crystal, theory, closest C(ads)–Mo(surf) contact [Å], closest N(ads)–Mo(surf) contact [Å], longest C-N bond length in the adsorbate [Å], C–H bond distance in the adsorbate [Å]
adsorbed CH₃NC on Mo(110), rev-vdW-DF2, 2.02, 2.21, 1.48, 1.10